Simulation summary

[r2SCAN] body-centered cubic Re: average DOS within approximately ±0.2 eV of the Fermi level = 0.913 states/eV per atom, ⟨vF⟩ = 8.260 10⁵ m/s, directionally averaged bare plasma frequency = 11.14 eV, ρ0λ averaged over transport directions = 3.655 10⁻¹⁶ Ω m², ΔE vs. HCP = 268.3 meV per atom